Calculated properties

| crystal | symmetry | case | theory | remark | vertical valence-band-to-defect transition energy, initial charge +1 [eV] |
|---|---|---|---|---|---|
| monoclinic HfO2 | P21/c | Lu on Hf's site, net spin 2 μB at charge +1 and 1 μB at charge 0 | hybrid DFT (HSE06) | the same atoms are lower as another defect; the host also self-traps holes; such energies were too low in their lab check | 1.30 |